[r2SCAN meta-GGA] GdCu2O4 in C2/c: shear elastic modulus = 66 GPa, tensile modulus = 176 GPa
[r2SCAN+U+rVV10] TiRuO3 in R-3: shear elastic modulus = 81 GPa, tensile modulus = 218 GPa
[r2SCAN meta-GGA] neodymium tantalum carbide (NdTa26C27) in Fm-3m: shear elastic modulus = 218 GPa, tensile modulus = 535 GPa
[r2SCAN+D4] lutetium hafnium sulfide (Lu4Hf3S12) in C2/m: shear elastic modulus = 23 GPa, tensile modulus = 56 GPa